Simulation summary

crystal & symmetry & theory & remark & enthalpy of mixing ΔH$_{mix}$ from the Ama2 end members RbAlS$_2$ and KAlS$_2$ [meV per atom] \\
\hline
KRbAl2S4 & Pm & LDA & doubtful: the cell and its end members may not have kept one structure & 0.736 \\